r2SCAN+rVV10 run on tetragonal (P42/nmc) HfO2 with La on 6.25% of the cation sites and V on 6.25% of the cation sites, stress-free, one quasi-random Hf28La2V2O64 cell (remark: the tetragonal cell is distorted, and is tetragonal only on average; the cell is held, and may deform if free) finished: effective IR-active phonon frequency = 219 cm-1